Simulation summary

## Si(111), with one CH3 on each top Si atom, surface Si atom (bonded to C and 2 Si, and to O of the adsorbate; 1.6 Å below the adsorbate-free surface's top heavy atom) beside reacted H2O2 (split into H2O (with no bond to the surface) and O (on Si)), coverage 0.87 per nm²
r²SCAN ΔSCF on r²SCAN+rVV10 geometries results
remark: other products may be lower
core-level Si 2p3/2 binding energy (from the vacuum level of the adsorbate-free surface, calibrated to one measured line): 103.93 eV
core-level Si 2p3/2 binding-energy shift (relative to the substrate's own line): 0.88 eV
initial-state part of the Si 2p3/2 shift (relative to the substrate's own line): 0.27 eV
final-state (screening) part of the Si 2p3/2 shift (relative to the substrate's own line): 0.61 eV

## dehydrated amorphous SiO2 with strained, exposed Si sites and 1.4 free OH/nm², surface Si atom (bonded to 3 O, and to F of the adsorbate; 1.5 Å below the adsorbate-free surface's top heavy atom) beside reacted BF3 (split into BF2 (on O) and F (on Si)), surface coverage 0.69 nm⁻²
PBEsol ΔSCF on r²SCAN+rVV10 geometries results
remark: its lab check passed, but had no case like this; one small patch, and a learned potential made the glass; the surface is metastable, as it has a lower form; other products may be lower
core-level Si 2p3/2 binding energy (from the vacuum level of the adsorbate-free surface, calibrated to one measured line): 109.06 eV
core-level Si 2p3/2 binding-energy shift (relative to the substrate's own line): 0.49 eV

## bare monoclinic HfO2(-111), Si atom (in SiH3; bonded to 3 H, and to 2 Hf of the surface) of reacted Si2H6 (split into SiH3 (on O) and SiH3 (on Hf)), coverage 0.76 per nm²
HSE06 ΔSCF on r²SCAN+rVV10 geometries results
remark: its lab check passed, but had no case like this; other products may be lower
core-level Si 2p3/2 binding energy (from the vacuum level of the adsorbate-free surface, calibrated to one measured line): 104.56 eV

## a-Al2O3 (7.2 OH/nm²), Si atom (in C3H9Si; bonded to 3 C, and to O of the surface) of reacted SiMe3Cl (split into C3H9Si (on O) and Cl (with no bond to the surface)), surface coverage 0.90 nm⁻²
PBEsol ΔSCF on r²SCAN+rVV10 geometries results
remark: its lab check passed, but had no case like this; one small patch, and a learned potential made the glass; the surface is metastable, as it has a lower form; other products may be lower
core-level Si 2p3/2 binding energy (from the vacuum level of the adsorbate-free surface, calibrated to one measured line): 105.62 eV